Si(110):H (1 H per top Si), etch step (*Si)(*SiH)SiF2 → the surface without it + SiF2(g) (SiF2 leaving; once the site has reacted with 1 HF), supercell cross-section 1.25 nm²; HSE06-D3(BJ)//r²SCAN+rVV10 (remark: its k-points omit Γ, so the gap may be too wide); position of the slab's lowest empty electronic level after the step and loss of any gaseous product (vacuum level set to zero) -3.27 eV
amorphous SiO$_2$ with a surface OH density of 4.1 nm⁻², reaction O-H* + SiH3Me → O-SiH2Me* + H2 (first ligand exchange), slab area 1.45 nm² per cell; HSE06-D3(BJ)//r²SCAN+rVV10 (remark: one patch of a glass that a learned potential made); slab ε$_{LUMO}$ referenced to the vacuum level (after the step, any evolved gas removed) -1.61 eV
Ge(110):H (1 H per top Ge), etch step (*Ge)(*GeH)2GeH + H2O(g) + H2O(g) → (*Ge)(*GeH)2Ge(OH) + H2(g) + H2O(g) (H2O replacing H, with a second H2O as the proton's relay), supercell cross-section 1.36 nm²; r²SCAN+rVV10 (remark: its k-points omit Γ, so the gap may be too wide); position of the slab's lowest empty electronic level after the step and loss of any gaseous product (vacuum level set to zero) -3.00 eV
4H-SiC(0001), with one H on each top Si atom, etch step (*C)3SiH + HF(g) + H2O(g) → (*C)3SiF + H2(g) + H2O(g) (HF replacing H, with H2O as the proton's relay), 0.98 nm² cell; HSE06-D3(BJ)//r²SCAN+rVV10 (remark: on the hexagonally stacked one of this polytype's two terraces); position of the slab's lowest empty electronic level after the step and loss of any gaseous product (vacuum level set to zero) -3.29 eV
AlN(10-10), with one F on each top Al and one H on each top N, etch step *AlF + *NH + HF(g) + HF(g) → *AlF-F + *NH-H + HF(g) (HF splitting its H-F bond over AlF and NH, with a second HF as the proton's relay), 0.93 nm² cell; HSE06-D3(BJ)//r²SCAN+rVV10; position of the slab's lowest empty electronic level after the step and loss of any gaseous product (vacuum level set to zero) -3.05 eV
Si$_{0.5}$Ge$_{0.5}$(100) with each Si–Ge dimer capped by OH at Si and H at Ge, alternating sides along the row, etch step (*Ge)2(*GeH)Si(OH) + HCl(g) → (*Ge)2(*GeH)SiCl + H2O(g) (HCl replacing OH), site: Si, initial bonds: O 1.66 Å, Ge 2.39 Å, Ge 2.39 Å, Ge 2.46 Å, bond broken: 1.66 Å, cell area: 1.22 nm²; HSE06-D3(BJ)//r²SCAN+rVV10 (remark: its k-points omit Γ, so the gap may be too wide; one random arrangement of the alloy); position of the slab's lowest empty electronic level after the step and loss of any gaseous product (vacuum level set to zero) -3.25 eV
amorphous InGaZnO$_4$ with a surface OH density of 6.9 nm⁻², reaction O-GaCl2* + H2O → O-GaCl(OH)* + HCl (co-reactant's ligand exchange; following O-H* + GaCl3 → O-GaCl2* + HCl; the grafted Ga is bonded to one O and one OH of the surface), slab area 1.16 nm² per cell; HSE06-D3(BJ)//r²SCAN+rVV10 (remark: one patch of a glass that a learned potential made); slab ε$_{LUMO}$ referenced to the vacuum level (after the step, any evolved gas removed) -4.64 eV